Calculated properties

When HfNbMn3Ge4 (Fmm2, No. 42) is calculated with BEEF-vdW, the density of states N(E) averaged over approximately E_F ± 0.2 eV is 0.564 states/eV per atom, the near-E_F spin polarization is 4.19 % and the largest atomic spin magnetic moment is 1.970 Bohr magnetons. We ran MS-PBEl on Sc3MnPd4 (P4/mmm, No. 123) and found that its density of states N(E) averaged over approximately E_F ± 0.2 eV is 0.589 states/eV per atom, its near-E_F spin polarization is -5.16 % and its largest atomic spin magnetic moment is 3.626 Bohr magnetons. We ran DFT-HSE06 on LaY5Sb6 (C2/m, No. 12) and found that its density of states N(E) averaged over approximately E_F ± 0.4 eV is 0.101 states/eV per atom. We ran DFT-r2SCAN on Cu2AgSb (P4/mmm, No. 123) and found that its density of states N(E) averaged over approximately E_F ± 0.2 eV is 0.285 states/eV per atom, its G_VRH is 26.16 GPa, its Young's modulus (Voigt–Reuss–Hill average) is 72.57 GPa, its C11 is 155.1 GPa, its C12 is 85.20 GPa and its C13 is 87.00 GPa. We ran GFN1-xTB (tight binding) on 4H-germanium carbide (P6_3mc, No. 186) (-3% uniaxial strain along [0001]) and found that its calculated E_g is 3.23 eV. When W3Nb (Cmcm, No. 63) is calculated with DFT-PBEsol (remark: doubtful), the density of states N(E) averaged over approximately E_F ± 0.2 eV is 0.354 states/eV per atom. When PtPd2Mg (P4/mmm, No. 123) is calculated with PET-MAD-S 1.6 (machine-learned potential), the Debye temperature (elastic) is 274.1 K. When Fe6Ga2N (Fm-3m, No. 225) is calculated with DFT-HSE06 (remark: doubtful; without LO-TO splitting), the highest optical phonon frequency at Γ is 395 cm-1. When LaScAl2O6 (P-3m1, No. 164) is calculated with WC (remark: doubtful), the electron band mass is 2.28 m_0. We ran DFT-HSE06 on BaV3O8 (C2/m) (+1% biaxial strain in the (001) plane) and found that its largest atomic spin magnetic moment is 0.938 Bohr magnetons. When Cd2Zn2Se3Te (C2, No. 5) is calculated with PET-MAD-S 1.6 (machine-learned potential), the formation enthalpy is -0.75 eV/atom. We ran DFT-PBEsol on KRhGeS4 (Imma, No. 74) and found that its lowest photon energy hν with α ≥ 10 μm⁻¹ is 1.593 eV, its reflectance R at λ = 589 nm is 39.26 %, its refractive index at 589 nm is 3.993, its imaginary part of the refractive index at 589 nm is 1.168, its refractive index at 193 nm is 1.691 and its imaginary part of the refractive index at 193 nm is 1.815.